HfZr4Ti3Si8 in Pm
functional: LAK
remark: doubtful: it includes the strain energy of another functional's geometry
E_form: -0.80 eV atom⁻¹

Ga4Al3N4P3 in Cm
functional: MACE-MPA-0 (machine-learned potential)
E_form: -0.57 eV atom⁻¹

HfZrMo4N6 in P3m1
functional: PET-OMat-S (machine-learned potential)
bulk modulus K: 288 GPa

InB3Sb4 in Pm
functional: PBE
E_form: 0.49 eV atom⁻¹

CuPbVF7 in C2
functional: PBE+U
lattice parameter a: 10.87 angstrom
b: 10.20 angstrom
cell parameter along the c axis: 5.722 angstrom
β angle of the conventional unit cell: 118.5 degrees

B2 NbRu
functional: PBE
D(E) averaged from about 0.2 eV below to about 0.2 eV above EF: 1.615 states/eV per atom
mean magnitude of the group velocity on the Fermi surface: 3.149 10⁵ m/s

VHfTa2Ge2 in Amm2, pressure: 6 GPa
functional: LAK
D(E) averaged from about 0.2 eV below to about 0.2 eV above EF: 0.611 states/eV per atom

Al4TeSe2S in P3m1
functional: PBE+D3
E_form: -0.69 eV atom⁻¹